Computed values

r2SCAN meta-GGA gives MoRu₅ intermetallic (Cm) an unscreened Drude plasma energy of 6.50 eV, a lowest principal unscreened plasma frequency of 5.52 eV, an energy of the lowest plasmon mode of 10.82 eV, a solar-weighted absorptance of an optically thick sample of 29 %, a visible light transmittance of a 10 nm film of 7 % and a width of the hyperbolic region of 0.00 eV.
r2SCAN meta-GGA gives PdIn2Ga3 (P63/mmc) an unscreened Drude plasma energy of 7.11 eV, a lowest principal unscreened plasma frequency of 5.68 eV, an energy of the lowest plasmon mode of 12.85 eV, a localized surface plasmon resonance quality factor −ε_1/ε_2 at 633 nm of 1.3, a solar-weighted absorptance of an optically thick sample of 18 % and a visible light transmittance of a 10 nm film of 12 %.
r2SCAN meta-GGA predicts that La₃YMg₄ intermetallic (P4/mmm) has an unscreened Drude plasma energy of 2.68 eV, a lowest principal unscreened plasma frequency of 2.01 eV, an energy of the lowest plasmon mode of 10.58 eV, a localized surface plasmon resonance quality factor −ε_1/ε_2 at 633 nm of 0.51, a solar-weighted absorptance of an optically thick sample of 39 % and a visible light transmittance of a 10 nm film of 30 %.
r2SCAN meta-GGA predicts that SrPd9Ge2 (I41/amd) has an unscreened Drude plasma energy of 3.18 eV, a lowest principal unscreened plasma frequency of 3.06 eV, a localized surface plasmon resonance quality factor −ε_1/ε_2 at 633 nm of 0.27, a solar-weighted absorptance of an optically thick sample of 37 %, a visible light transmittance of a 10 nm film of 23 % and a width of the hyperbolic region of 0.00 eV.
r2SCAN meta-GGA predicts that InSn4S5 (I4/m) has an unscreened Drude plasma energy of 2.46 eV, a lowest principal unscreened plasma frequency of 2.36 eV, an energy of the lowest plasmon mode of 15.72 eV, an interband transition threshold of 0.49 eV, a solar-weighted absorptance of an optically thick sample of 51 % and a visible light transmittance of a 10 nm film of 20 %.
r2SCAN meta-GGA gives the calcium hafnium zirconium nitride CaHf₂ZrN₄ (Imma) an unscreened Drude plasma energy of 5.73 eV, a lowest principal unscreened plasma frequency of 5.47 eV, an energy of the lowest plasmon mode of 2.43 eV, a spectral width of the transmission window above the plasmon of 0.43 eV, a localized surface plasmon resonance quality factor −ε_1/ε_2 at 633 nm of 1.4 and a solar-weighted absorptance of an optically thick sample of 35 %.
r2SCAN meta-GGA gives the magnesium copper germanide MgCu₄Ge (F4̄3m) an unscreened Drude plasma energy of 3.83 eV, an energy of the lowest plasmon mode of 14.24 eV, an interband transition threshold of 0.56 eV, a localized surface plasmon resonance quality factor −ε_1/ε_2 at 633 nm of 0.81, a solar-weighted absorptance of an optically thick sample of 30 % and a visible light transmittance of a 10 nm film of 21 %.
r2SCAN meta-GGA predicts that Cs2Rb4Au2O (I4/mmm) has an unscreened Drude plasma energy of 2.22 eV, an energy of the lowest plasmon mode of 1.81 eV, a spectral width of the transmission window above the plasmon of 0.67 eV, a solar-weighted absorptance of an optically thick sample of 67 %, a visible light transmittance of a 10 nm film of 95 % and a width of the hyperbolic region of 0.00 eV.
r2SCAN meta-GGA predicts that Y2CuAl8 (P4/mmm) has an unscreened Drude plasma energy of 4.96 eV, a lowest principal unscreened plasma frequency of 3.61 eV, an energy of the lowest plasmon mode of 15.11 eV, a solar-weighted absorptance of an optically thick sample of 38 %, a visible light transmittance of a 10 nm film of 14 % and a width of the hyperbolic region of 0.00 eV.
r2SCAN meta-GGA predicts that Hf2Zn3Al (P63/mmc) has an unscreened Drude plasma energy of 3.91 eV, an energy of the lowest plasmon mode of 14.90 eV, a solar-weighted absorptance of an optically thick sample of 43 %, a visible light transmittance of a 10 nm film of 26 %, a width of the hyperbolic region of 0.00 eV and a mean imaginary dielectric constant ε₂ due to interband transitions at wavelengths of 800 to 2500 nm of 38.
r2SCAN meta-GGA gives Mo₂NiRh intermetallic (Pmmn) an unscreened Drude plasma energy of 5.18 eV, a lowest principal unscreened plasma frequency of 4.47 eV, an energy of the lowest plasmon mode of 10.97 eV, a solar-weighted absorptance of an optically thick sample of 34 %, a visible light transmittance of a 10 nm film of 11 % and a width of the hyperbolic region of 0.00 eV.
r2SCAN meta-GGA predicts that CoPtSi4 (R-3m) has an unscreened Drude plasma energy of 4.91 eV, a lowest principal unscreened plasma frequency of 4.21 eV, an energy of the lowest plasmon mode of 21.41 eV, a solar-weighted absorptance of an optically thick sample of 48 %, a visible light transmittance of a 10 nm film of 42 % and a width of the hyperbolic region of 0.00 eV.
r2SCAN meta-GGA predicts that RhPdPt₂ intermetallic (P4/mmm) has an unscreened Drude plasma energy of 7.06 eV, a lowest principal unscreened plasma frequency of 6.45 eV, a localized surface plasmon resonance quality factor −ε_1/ε_2 at 633 nm of 0.93, a solar-weighted absorptance of an optically thick sample of 21 %, a visible light transmittance of a 10 nm film of 16 % and a width of the hyperbolic region of 0.00 eV.
r2SCAN meta-GGA gives the barium copper scandium oxide Ba₄Cu₃ScO₉ (Pm3̄n) an unscreened Drude plasma energy of 2.73 eV, a solar-weighted absorptance of an optically thick sample of 77 %, a visible light transmittance of a 10 nm film of 88 % and a mean imaginary dielectric constant ε₂ due to interband transitions at wavelengths of 800 to 2500 nm of 1.2.
r2SCAN meta-GGA gives Zr₄AlC₂Bi (P6̄m2) an unscreened Drude plasma energy of 4.15 eV, a lowest principal unscreened plasma frequency of 1.85 eV, an energy of the lowest plasmon mode of 16.62 eV, a localized surface plasmon resonance quality factor −ε_1/ε_2 at 633 nm of 0.05, a solar-weighted absorptance of an optically thick sample of 44 % and a visible light transmittance of a 10 nm film of 30 %.
r2SCAN meta-GGA predicts that LaCoAl₄ intermetallic (Pmma) has an unscreened Drude plasma energy of 1.77 eV, a lowest principal unscreened plasma frequency of 1.60 eV, an energy of the lowest plasmon mode of 14.47 eV, a solar-weighted absorptance of an optically thick sample of 43 %, a visible light transmittance of a 10 nm film of 17 % and a width of the hyperbolic region of 0.00 eV.
r2SCAN meta-GGA predicts that Sr₃Ni₄Ga₄ intermetallic (I4̄3m) has an unscreened Drude plasma energy of 2.61 eV, an energy of the lowest plasmon mode of 12.62 eV, a localized surface plasmon resonance quality factor −ε_1/ε_2 at 633 nm of 0.06, a solar-weighted absorptance of an optically thick sample of 42 %, a visible light transmittance of a 10 nm film of 32 % and a mean imaginary dielectric constant ε₂ due to interband transitions at wavelengths of 800 to 2500 nm of 43.
r2SCAN meta-GGA gives cerium disilicide (CeSi₂) (I4₁/amd) an unscreened Drude plasma energy of 4.51 eV, a lowest principal unscreened plasma frequency of 4.37 eV, an energy of the lowest plasmon mode of 15.35 eV, a localized surface plasmon resonance quality factor −ε_1/ε_2 at 633 nm of 0.09, a solar-weighted absorptance of an optically thick sample of 39 % and a visible light transmittance of a 10 nm film of 25 %.
r2SCAN meta-GGA predicts that the calcium ruthenium gallium carbide Ca₂Ru₂Ga₂C (C2/m) has an unscreened Drude plasma energy of 3.21 eV, a lowest principal unscreened plasma frequency of 2.37 eV, an energy of the lowest plasmon mode of 14.40 eV, a solar-weighted absorptance of an optically thick sample of 48 %, a visible light transmittance of a 10 nm film of 30 % and a width of the hyperbolic region of 0.00 eV.
r2SCAN meta-GGA gives CaAu₁₀Bi intermetallic (Pmmm) an unscreened Drude plasma energy of 4.47 eV, a lowest principal unscreened plasma frequency of 3.75 eV, a localized surface plasmon resonance quality factor −ε_1/ε_2 at 633 nm of 0.77, a solar-weighted absorptance of an optically thick sample of 35 %, a visible light transmittance of a 10 nm film of 35 % and a width of the hyperbolic region of 0.00 eV.
r2SCAN+rVV10 predicts that Ba2PdSb2 (C2/m) has an unscreened Drude plasma energy of 2.00 eV, a lowest principal unscreened plasma frequency of 0.96 eV, an energy of the lowest plasmon mode of 11.11 eV, a solar-weighted absorptance of an optically thick sample of 61 %, a visible light transmittance of a 10 nm film of 39 % and a width of the hyperbolic region of 0.16 eV.
r2SCAN meta-GGA predicts that Sr2AgAu3As4 (P-4m2) has an unscreened Drude plasma energy of 3.79 eV, a lowest principal unscreened plasma frequency of 2.56 eV, an energy of the lowest plasmon mode of 12.95 eV, a solar-weighted absorptance of an optically thick sample of 52 %, a visible light transmittance of a 10 nm film of 38 % and a width of the hyperbolic region of 0.00 eV.
r2SCAN meta-GGA gives the palladium nickel silicide Pd₂NiSi (Cmcm) an unscreened Drude plasma energy of 4.89 eV, a lowest principal unscreened plasma frequency of 4.53 eV, an energy of the lowest plasmon mode of 14.53 eV, a localized surface plasmon resonance quality factor −ε_1/ε_2 at 633 nm of 0.26, a solar-weighted absorptance of an optically thick sample of 39 % and a visible light transmittance of a 10 nm film of 28 %.
r2SCAN meta-GGA predicts that ScMgHfFe intermetallic (P4mm) has an unscreened Drude plasma energy of 3.14 eV, a lowest principal unscreened plasma frequency of 2.44 eV, an energy of the lowest plasmon mode of 13.51 eV, a solar-weighted absorptance of an optically thick sample of 44 %, a visible light transmittance of a 10 nm film of 23 % and a width of the hyperbolic region of 0.00 eV.